Simulation summary

We ran HSE06 + SOC on electron carriers in orthorhombic ZrGeTe3Se in Cmc2_1, #36 and found that its thermopower at 600 K for a doping level of 1e+18 cm⁻³ is -594 uV/K, its thermopower at 600 K for a doping level of 1e+19 cm⁻³ is -398 uV/K, its thermopower at 600 K for a doping level of 1e+20 cm⁻³ is -210 uV/K and its thermopower at 600 K for a doping level of 1e+21 cm⁻³ is -60 uV/K.

When electron carriers in tetragonal Cu2InAlS4 (copper indium aluminum sulfide) in I-42m, #121 is calculated with r2SCAN + SOC (remark: The undoped crystal's own electrons and holes change the coefficient by 10 μV/K or more up to 10¹⁸ per cm³ at 900 K, and the second set's often at heavier doping and lower temperature too. Those values hang on the gap, and on giving electrons and holes the same relaxation time. r2SCAN usually makes a gap too narrow. HSE06 gives these bands a gap of 1.75 eV), the thermopower at 600 K for a doping level of 1e+18 cm⁻³ is -388 uV/K, the thermopower at 600 K for a doping level of 1e+19 cm⁻³ is -201 uV/K and the thermopower at 600 K for a doping level of 1e+20 cm⁻³ is -72 uV/K.

When holes in ZnInON in Pmc21 is calculated with r2SCAN + SOC (remark: The undoped crystal's own electrons and holes change the coefficient by 10 μV/K or more up to 10¹⁸ per cm³ at 300 K, up to 10¹⁹ at 600 K and up to 10²⁰ at 900 K, and the second set's often at heavier doping and lower temperature too. Those values, of which some even have their sign reversed, hang on the gap, and on giving electrons and holes the same relaxation time. r2SCAN usually makes a gap too narrow. HSE06 gives these bands a gap of 1.10 eV), the thermopower at 600 K for a doping level of 1e+18 cm⁻³ is -99 uV/K, the thermopower at 600 K for a doping level of 1e+19 cm⁻³ is 137 uV/K, the thermopower at 600 K for a doping level of 1e+20 cm⁻³ is 298 uV/K and the thermopower at 600 K for a doping level of 1e+21 cm⁻³ is 135 uV/K.

When electron carriers in monoclinic Sr6Y2Al4O15 (strontium yttrium aluminum oxide) in C2, #5 is calculated with r2SCAN + SOC, the thermopower at 600 K for a doping level of 1e+18 cm⁻³ is -479 uV/K, the thermopower at 600 K for a doping level of 1e+19 cm⁻³ is -284 uV/K and the thermopower at 600 K for a doping level of 1e+20 cm⁻³ is -114 uV/K.

We ran r2SCAN + SOC on holes in SrCu2GeS4 in P3221 and found that its thermopower at 600 K for a doping level of 1e+18 cm⁻³ is 621 uV/K, its thermopower at 600 K for a doping level of 1e+19 cm⁻³ is 424 uV/K, its thermopower at 600 K for a doping level of 1e+20 cm⁻³ is 234 uV/K and its thermopower at 600 K for a doping level of 1e+21 cm⁻³ is 95 uV/K.

When electrons in beta-CdP2 in P43212 is calculated with r2SCAN + SOC, the thermopower at 600 K for a doping level of 1e+18 cm⁻³ is -604 uV/K, the thermopower at 600 K for a doping level of 1e+19 cm⁻³ is -407 uV/K, the thermopower at 600 K for a doping level of 1e+20 cm⁻³ is -214 uV/K and the thermopower at 600 K for a doping level of 1e+21 cm⁻³ is -81 uV/K.

We ran r2SCAN + SOC on electrons in CuCoSnS4 in Imma (remark: The undoped crystal's own electrons and holes change the coefficient by 10 μV/K or more up to 10¹⁹ per cm³ at 600 K and up to 10²⁰ at 900 K, and the second set's often at heavier doping and lower temperature too. Those values hang on the gap, and on giving electrons and holes the same relaxation time. r2SCAN usually makes a gap too narrow) and found that its thermopower at 600 K for a doping level of 1e+18 cm⁻³ is -380 uV/K, its thermopower at 600 K for a doping level of 1e+19 cm⁻³ is -468 uV/K, its thermopower at 600 K for a doping level of 1e+20 cm⁻³ is -287 uV/K and its thermopower at 600 K for a doping level of 1e+21 cm⁻³ is -122 uV/K.

We ran r2SCAN + SOC on electron carriers in monoclinic Mg(BF4)F in C2/c, #15 and found that its thermopower at 600 K for a doping level of 1e+18 cm⁻³ is -521 uV/K, its thermopower at 600 K for a doping level of 1e+19 cm⁻³ is -324 uV/K and its thermopower at 600 K for a doping level of 1e+20 cm⁻³ is -144 uV/K.

We ran r2SCAN + SOC on holes in orthorhombic SrAu2GeSe4 in I222, #23 (remark: The undoped crystal's own electrons and holes change the coefficient by 10 μV/K or more up to 10¹⁸ per cm³ at 900 K, and the second set's often at heavier doping and lower temperature too. Those values hang on the gap, and on giving electrons and holes the same relaxation time. r2SCAN usually makes a gap too narrow. HSE06 gives these bands a gap of 1.11 eV) and found that its thermopower at 600 K for a doping level of 1e+18 cm⁻³ is 521 uV/K, its thermopower at 600 K for a doping level of 1e+19 cm⁻³ is 326 uV/K, its thermopower at 600 K for a doping level of 1e+20 cm⁻³ is 143 uV/K and its thermopower at 600 K for a doping level of 1e+21 cm⁻³ is 30 uV/K.

We ran r2SCAN + SOC on electron carriers in triclinic scandium thiophosphate in P-1, #2 and found that its thermopower at 600 K for a doping level of 1e+18 cm⁻³ is -662 uV/K, its thermopower at 600 K for a doping level of 1e+19 cm⁻³ is -464 uV/K, its thermopower at 600 K for a doping level of 1e+20 cm⁻³ is -268 uV/K and its thermopower at 600 K for a doping level of 1e+21 cm⁻³ is -90 uV/K.

We ran r2SCAN + SOC on electron carriers in monoclinic sodium calcium sulfate in C2/c, #15 and found that its thermopower at 600 K for a doping level of 1e+18 cm⁻³ is -504 uV/K, its thermopower at 600 K for a doping level of 1e+19 cm⁻³ is -308 uV/K and its thermopower at 600 K for a doping level of 1e+20 cm⁻³ is -131 uV/K.

We ran r2SCAN + SOC on electrons in Ba2Bi2O2Se3 in C2/m (remark: The undoped crystal's own electrons and holes change the coefficient by 10 μV/K or more up to 10¹⁸ per cm³ at 900 K, and the second set's often at heavier doping and lower temperature too. Those values hang on the gap, and on giving electrons and holes the same relaxation time. r2SCAN usually makes a gap too narrow. HSE06 gives these bands a gap of 1.42 eV) and found that its thermopower at 600 K for a doping level of 1e+18 cm⁻³ is -635 uV/K, its thermopower at 600 K for a doping level of 1e+19 cm⁻³ is -437 uV/K, its thermopower at 600 K for a doping level of 1e+20 cm⁻³ is -239 uV/K and its thermopower at 600 K for a doping level of 1e+21 cm⁻³ is -49 uV/K.